First-principles data

compound & symmetry & system & method & result \\
\hline
Zr2NbPt9 & P4/mmm & - & r²SCAN & a-axis length 4.001 Å; unit-cell parameter c 12.05 Å \\
Al$_{6}$Cu & I4/mmm, #139 & Co at the Cu position, substituted fraction x = 1/5 & r²SCAN & a-axis length 2.807 Å; unit-cell parameter c 26.66 Å; avg. dopant–NN distance (12 neighbors) 2.611 Å; relative change in volume per atom -0.738 % \\
Sn$_{4}$IrLi & Fmmm, #69 & Ag at the Li position, substituted fraction x = 1/4 & r²SCAN & a-axis length 9.393 Å; length of lattice vector b 9.398 Å; unit-cell parameter c 11.45 Å; avg. dopant–NN distance (10 neighbors) 2.955 Å; relative change in volume per atom 1.078 % \\
BaTi2HfO6 & Pmn21 & - & r²SCAN & a-axis length 7.940 Å; length of lattice vector b 5.648 Å; unit-cell parameter c 5.476 Å \\